DFT results

crystal & space group & case & theory & remark & Li–C distance to the 2 nearest C neighbors [Å] & Li–C bond-stretching force constant (2 nearest C neighbours) [eV/Å²] & Li–C distance (3rd to 4th nearest C atoms) [Å] & spring constant for stretching between lithium and the 3rd to 4th closest carbon atoms [eV/Å²] & 5th shortest Li–C interatomic distance [Å] & k_stretch(Li–C) for the 5th nearest C [eV/Å²] \\
\hline
carbon (C) & Fd-3m, No. 227 & Li at an interstitial site, neutral, 1 unpaired electron & DFT (PBEsol) & from a small supercell, whose images affect the defect strongly & 1.62 & 16.7 & 1.68 & 13.0 & 1.79 & 8.3 \\